{"compound": "Pt2Si", "space_group": "I4/mmm", "system": "free-standing 1.65 nm thick (101) film, 15 atomic layers, both faces Pt-terminated and cut 0.82 Å above the next Si layer, 300 K, current along [1-1-1]", "method": "RPBE on rescaled r²SCAN geometries", "remark": "not checked against measurements", "Sharvin conductance per width GSh/W at a Fermi-level offset of -0.2 eV [G₀/nm]": 10.6, "Sharvin conductance per width GSh/W at a Fermi-level offset of -0.1 eV [G₀/nm]": 10.9, "Sharvin conductance per width GSh/W at a Fermi-level offset of +0.1 eV [G₀/nm]": 10.7, "Sharvin conductance per width GSh/W at a Fermi-level offset of +0.2 eV [G₀/nm]": 10.5}